Simulation summary

According to DD-RSH-CAM with spin-orbit coupling, LiMgI3 (space group P-31m) has a calculated bandgap energy of 5.1 eV.
According to r²SCAN, tetragonal CeNi$_2$Ge$_2$ (space group I4/mmm, no. 139) has a crystallographic density D$_x$ of 8.03 g/cm³, an energy above the lowest-energy combination of other phases of 18 meV per atom, a cohesive energy of the solid of 4.89 eV per atom and an electronic density of states at the Fermi level N(E$_F$) of 0.98 per eV per atom.
According to r²SCAN, rhombohedral RbCu$_4$Sn$_2$(0001) (space group R$\bar{3}$m, no. 166) (another cut) has a surface energy γ of 0.6 J/m2.
According to HSE06, orthorhombic TlBiO$_2$(NO$_3$)$_2$ (space group P222$_1$, no. 17) has a calculated bandgap energy of 2.6 eV.
According to VASP (PBEsol with hybrid band edges), SiGe:Ga (39% Ge, N_Ga = 10^19.84 cm⁻³, T$_{growth}$ = 880 °C) has a base-10 logarithm of the hole concentration per cm³ of 19.84, a log10 of the compensating charge density in cm⁻³ of 14.52 and a thermodynamic supersaturation of -0.103 eV.
At the DFT code (r2SCAN) level, silicon containing 10^20.63 boron atoms per cm³ and grown at 900 °C shows a base-10 logarithm of the hole concentration per cm³ of 20.63, a solid solubility as log10(atoms/cm³) of 19.62 and a thermodynamic supersaturation of 0.490 eV.
According to r2SCAN+rVV10, orthorhombic KMgCl$_3$ has a volume per atom of 25 Å³/atom.
At the r²SCAN level, orthorhombic DyAcSi(101) (space group Pnma, no. 62) shows a surface energy γ of 0.8 J/m2.
According to r2SCAN+rVV10, the (0001) surface of LaSeBr (space group R-3m) has a surface energy γ of 0.2 J/m2.
According to HSE06, orthorhombic BiCdO$_2$Cl (space group Cmcm, no. 63) has a calculated bandgap energy of 3.0 eV.
According to an optimally tuned hybrid (PBE-based, with a spin-orbit correction), rhombohedral NaBa$_3$TaO$_6$ (space group R$\bar{3}$c, no. 167) has an offset of the lowest direct gap above the band gap, calculated with the optimally tuned hybrid of 0.00 eV.
According to r²SCAN, rhombohedral Ba$_2$BiInO$_6$ (space group R$\bar{3}$, no. 148) has an E$_{ST}$(h⁺) of 0.19 eV and an energy of the self-trapped hole level above the valence band maximum of 0.85 eV.
At the r2SCAN+rVV10 level, cubic BaP (space group Fm$\bar{3}$m, no. 225) shows a magnetic moment of 0.5 μB/atom.
According to our DFT code (PBE), Pt/Pd/Ir(111), 200 °C has an ε$_d$ − E$_F$ of -2.36 eV, a minimum exchange energy with the second layer of 0.02 eV, a ν(M–CO) of atop CO of 487 cm⁻¹, a desorption T of 444 K and a CO coverage θ of 0.41 ML.
According to r2SCAN+rVV10, rhombohedral Rh$_3$TlB$_2$(0001) (space group R$\bar{3}$m, no. 166) has a vacuum work function of 4.4 eV.
According to r2SCAN+rVV10, tetragonal Rb$_2$YbI$_2$Cl$_2$(116) (space group I4/mmm, no. 139) (remark: perhaps lowered by a distortion) has a surface energy γ of 0.4 J/m2.